conversion of adsorbed RuCl4 and adsorbed aluminum into adsorbed RuCl3 and adsorbed AlCl on Ru(0001) by optB88-vdW//rev-vdW-DF2 (remark: the same calculation in rev-vdW-DF2 missed its lab check; further bonds break past the saddle) -> activation energy Ea (reference: reactants adsorbed separately) 0.28 eV
dissociative ionization of gaseous RhCl(NH2) into Rh(NH2) + Cl⁺ + 2 e⁻ by electron impact by CCSD(T)//ωB97X-D3(BJ) (remark: not checked against measurements; a ground state's spin is unsure) -> thermodynamic threshold energy at 0 K 16.39 eV
(001)-oriented SrRuO3/P4mm-PbTiO3/SrRuO3 heterostructure with SrO-terminated electrodes under short-circuit boundary conditions, 17 cation planes thick, ending in TiO2, cubic perovskite SrRuO3 strained to fit the film, abrupt single-domain model, with Sn in place of all the outermost cations at its top interface, polarized toward the top interface by RPBE on r2SCAN+rVV10 geometries (remark: the same calculation in HSE06 missed its lab check; sensitive to spin; a band edge is near the Fermi level in r2SCAN+rVV10, so carriers may spill into the film) -> electron injection barrier at the electrode from which the polarization points away 1.05 eV, Schottky barrier for electrons ΦBn (P toward the contact) -0.14 eV, depth of the valence-band maximum below the electrode Fermi level (P away from the interface) 0.59 eV, EF − EV at the interface that the polarisation points towards 1.78 eV
bare (110) face of NiAl, C atom (bonded to 3 H and N; one of 8 alike) of intact adsorbed Hf(NMe2)4, adsorbed at a surface density of 1.08 × 10¹⁴ per cm² by RPBE ΔSCF on r2SCAN+rVV10 geometries (remark: not checked against measurements) -> C 1s core-level shift relative to C bonded to 3 H and N in gas-phase Hf(NMe2)4 (adsorbate-free surface's work function added) -0.82 eV
HfSiO4 (I41/amd), Si on Hf's site, charge +1, spin 1/2, about C1 symmetry, nucleus: Si with 4 O at 1.57 to 1.67 Å, 1.67 Å from the atom with the most spin by PBEsol on HSE06 geometries (remark: a lower, rearranged state exists; the isotropic part lacks core polarization) -> isotropic hyperfine interaction with the ²⁹Si nucleus 24.2 MHz, A_dip(²⁹Si) (A∥ = A_iso + 2A_dip) -0.56 MHz
dissociative ionization of gaseous IO2 into IO + O⁺ + 2 e⁻ by electron impact by PBE0-D3(BJ)//ωB97X-D3(BJ) (remark: not checked against measurements) -> thermodynamic threshold energy at 0 K 16.16 eV
the gas-phase dissociative electron attachment e⁻ + SeOF3 → SeOF2⁻ + F by r2SCAN-D4//ωB97X-D3(BJ) (remark: not checked against measurements) -> thermodynamic threshold energy at 0 K -0.88 eV
amorphous In-Zn-O with In:Zn = 1:5, O atom (bonded to 5 Zn; to 1 In and 3 Zn without the defect; 3.52 Å from the defect) at interstitial H (charge +1; as a hydroxyl; nearest metals Zn at 2.4 Å, Zn at 2.4 Å, Zn at 2.4 Å, Zn at 2.5 Å and Zn at 2.5 Å) by DFT (r2SCAN) (remark: not checked against measurements; a learned potential made the glass; without the cell's charged background, about 0.2 eV higher per unit of positive charge; with the core hole its sign may differ) -> initial-state ΔBE(O 1s) vs. the O mean in the defect-free film 0.49 eV, initial-state O 1s core-level binding energy shift relative to the same atom in the defect-free structure 0.72 eV
MoOCl4 on Ir(111) bearing a (2×2) quarter layer of O at fcc sites, intact molecule, surface coverage 0.98 nm^-2 by vdW-DF2 (remark: not checked against measurements; at best metastable, as a reacted form is lower in r2SCAN+rVV10) -> E_slab+ads − E_slab − E_ads,free -1.17 eV
amorphous 1:1:2 indium-gallium-zinc oxide, O atom (of a hydroxyl; neighbours Zn at 1.93 Å (which has 4 O), Zn at 2.05 Å (5 O), Zn at 2.06 Å (4 O); H at 0.984 Å; 0.98 Å from the defect) at interstitial H (charge +1; as a hydroxyl; nearest metals Zn at 2.3 Å, Zn at 2.6 Å, Zn at 2.6 Å, In at 2.7 Å and In at 2.8 Å) by LAK on r2SCAN geometries (remark: such values missed their lab check; a learned potential made the glass) -> ¹⁷O quadrupolar coupling constant C_Q -5.42 MHz, electric-field-gradient (EFG) asymmetry η 0.33
bare CoSi2(111), ending in a Si-Co-Si trilayer, O atom (in OH; bonded to H, and to Si of the surface) of reacted EtCOOH (split into C3H5O (on Co and Si) and OH (on Si)), coverage 0.91 per nm² by r2SCAN ΔSCF on r2SCAN+rVV10 geometries (remark: its lab check passed, but had no case like this; other products may be lower) -> binding energy of the O 1s photoemission line (zero at the Fermi level, calibrated using one measured line) 531.20 eV
the reaction Zn(C2H5)(hfac)* → Zn(C2H5)* + hfac* on Cu(111), hfac: hexafluoroacetylacetonate by harmonic transition-state theory on optB88-vdW//rev-vdW-DF2 (remark: the same calculation in rev-vdW-DF2 missed its lab check on barriers) -> log10 k_fwd (s⁻¹) at 200 °C 9.9, log10 k_fwd (s⁻¹) at 300 °C 10.6, log10 k_fwd (s⁻¹) at 400 °C 10.9, log10 kb (s⁻¹ per site, unit coverages) at 300 °C 13.0, reactive sticking coefficient at 300 °C (log10) 0.0
RuCp2 adsorbed on α-cristobalite SiO2(101) with 2.4 OSiMe3 and 2.4 OH per nm², intact molecule, surface coverage 0.61 nm^-2 by HSE06-D3//r2SCAN+rVV10 (remark: not checked against measurements; one of several forms of this termination) -> E_slab+ads − E_slab − E_ads,free -0.54 eV
bare (110) face of RuAl, C atom (in C2H5N; bonded to 3 H and N) of reacted Ta(NMe2)5 (split into C8H24N4Ta (on Al and Ru), C2H5N (on Al and Ru) and H (on Ru)), adsorbed at a surface density of 1.00 × 10¹⁴ per cm² by r2SCAN ΔSCF on r2SCAN+rVV10 geometries (remark: not checked against measurements; other products may be lower) -> C 1s core-level shift (CLS) referenced to C bonded to 3 H and N in a free Ta(NMe2)5 molecule, with the adsorbate-free substrate's work function added -0.08 eV, initial-state part of the C 1s shift (relative to C bonded to 3 H and N in gaseous Ta(NMe2)5, after adding the adsorbate-free surface's work function) 2.29 eV, final-state (screening) part of the C 1s shift (relative to C bonded to 3 H and N in gaseous Ta(NMe2)5, after adding the adsorbate-free surface's work function) -2.37 eV
gaseous RuCpMe(CO)2⁺, doublet, cation of: dicarbonyl(cyclopentadienyl)(methyl)ruthenium by ωB97X-D3(BJ) -> minimum center–ligand bond length r(Ru–C) 1.954 Å, longest Ru(center)–C(ligand) distance 2.252 Å, smallest ∠(C–Ru–C) 82 degrees, maximum C–Ru–C valence angle 100 degrees, θ_min(C–Ru–Cp) 110 degrees, greatest angle between the Ru–C and Ru–Cp vectors 130 degrees
rock salt Al0.67Sc0.33N with Zn on 4.17% of the cation sites and Ti on 4.17% of the cation sites, stress-free, one quasi-random Al28Sc16Ti2Zn2N48 cell by r2SCAN+rVV10 -> effective CN of Ti 5.8, mean bond length at Ti sites 2.074 Å, effective CN of N 5.8, mean bond length at N sites 2.102 Å
amorphous In-Ga-Zn oxide (In:Ga:Zn = 2:2:1), O atom (bonded to 1 In and 2 Ga; 2.03 Å from the defect) at interstitial H (charge -1; as a hydroxyl; nearest metals Ga at 2.3 Å, In at 2.7 Å, Ga at 2.9 Å, In at 2.9 Å and Ga at 2.9 Å) by HSE06 on r2SCAN geometries (remark: such values missed their lab check; a learned potential made the glass; metals trap two of the electrons, and in HSE06 such forms are almost never as stable as charge +1) -> ¹⁷O quadrupolar coupling constant C_Q -3.34 MHz
monoclinic ZrO2 (P21/c), interstitial H next to interstitial O, charge 0, spin 1/2, about C1 symmetry by r2SCAN on HSE06 geometries (remark: this charge is never the stable one) -> total spin-up minus spin-down population of the H atoms 0.00 electrons, total spin-up minus spin-down population of the O atoms 1.02 electrons, total spin-up minus spin-down population of the Zr atoms -0.02 electrons
cubic HgZr3 (Pm-3n), r2SCAN lattice parameters and atomic positions by DFT (PBEsol) -> average carrier speed at the Fermi level 4.17 ×10⁵ m/s
polar orthorhombic (Pca21) Hf0.5Zr0.5O2 with Gd on 3.12% of the cation sites and F on 1.56% of the anion sites, zero stress, one Zr16Hf15GdO63F SQS supercell, coherent switching, oxygen moving across the cation planes, Pbcm pathway by DFT (PBEsol) (remark: the same calculation in r2SCAN+rVV10 missed its lab check; real films switch at far lower fields) -> intrinsic coercive field for forward switching, from the steepest slope of the energy path 15.8 MV/cm, intrinsic coercive field from the maximum slope of the switching path, backward 15.7 MV/cm
the gas-phase ion-pair formation e⁻ + GeI → Ge⁺ + I⁻ + e⁻ by PBE0-D3(BJ)//ωB97X-D3(BJ) (remark: not checked against measurements) -> thermodynamic threshold energy at 0 K 7.84 eV
gaseous Fe(C6H6), name: (benzene)iron by ωB97X-D3(BJ) -> E_ZPE 2.764 eV
gaseous SiI3 by ωB97M-V//PBE0-D3(BJ) -> spin multiplicity of the ground state 2
(0001) surface of β-Si3N4 with NH2 and NH coverages of 6.0 and 6.0 nm⁻², N atom (in Cl3H2NTa; bonded to 2 H and Ta) of the adsorbed product of the step N-TaCl4* + NH3 → N-TaCl3(NH2)* + HCl (earlier: TaCl5 binds at N-H and loses Cl as HCl), adsorbed at a surface density of 0.67 × 10¹⁴ per cm² by r2SCAN+rVV10 (remark: the product may have lower forms) -> nitrogen–hydrogen bond length 1.01 Å, nitrogen–tantalum bond length 2.01 Å, Δz above the uppermost heavy atom of the adsorbate-free surface 2.5 Å